O diffusion along the coincidence interface of Cu(111) with O-terminated α-quartz SiO2(0001), matched at 4:1 surface cells, rotated by 0°, SiO2 strained by 2.8% and 2.8% by RPBE (remark: the same calculation in r2SCAN missed its lab check; an idealized interface) => ΔE_sub of O relative to the most stable O state there 0.13 eV, interstitial oxygen energy relative to the most stable oxygen state there 0.00 eV
O grain boundary diffusion along the Σ9 (221)[1-10] symmetric tilt boundary in fcc Cu by r2SCAN meta-GGA (remark: this method missed its lab check) => ΔE_sub of O relative to the most stable O state there 0.27 eV, interstitial oxygen energy relative to the most stable oxygen state there 0.00 eV
O diffusion along the coincidence interface of Cu(111) with two sheets of graphene, commensurate 12:13 surface cells, θ = 16.1°, ε(graphene) = -1.5%, -1.5% by r2SCAN+rVV10 (remark: the same calculation in r2SCAN missed its lab check; an idealized interface) => ΔE_sub of O relative to the most stable O state there 0.91 eV, interstitial oxygen energy relative to the most stable oxygen state there 0.00 eV